Calculated properties

We ran DFT-r2SCAN on SmMgPt (space group P-62m, hexagonal) (remark: 4f levels left out) and found that its theoretical Eg is 0.00 eV.

We ran DFT-r2SCAN on GdB3O6 (space group C2/c) and found that its zz component of the Gd electric-field-gradient tensor in its principal axis system is -12.4 ×10²¹ V/m², its ηQ(Gd) is 0.24, its Gd quadrupolar coupling constant CQ (absolute value) is 380 MHz and its highest zero-field quadrupole resonance frequency of the Gd nuclei is 192 MHz.

We ran DFT-r2SCAN on HoH3 (space group P-3c1) and found that its second-order elastic constant C11 is 202 GPa, its second-order elastic constant C12 is 57.2 GPa, its second-order elastic constant C13 is 20.7 GPa, its second-order elastic constant C33 is 185 GPa, its second-order elastic constant C44 is 42.5 GPa and its second-order elastic constant C14 is -1.6 GPa.

When NiRhZn2 (space group P4/mmm, tetragonal) is calculated with DFT-r2SCAN, the ε2 at 0.5 eV excluding the intraband (Drude) term is 28, the ε2 at 0.75 eV excluding the intraband (Drude) term is 29, the ε2 at 1 eV excluding the intraband (Drude) term is 27, the ε2 at 1.25 eV excluding the intraband (Drude) term is 24, the ε2 at 1.5 eV excluding the intraband (Drude) term is 23 and the ε2 at 2 eV excluding the intraband (Drude) term is 19.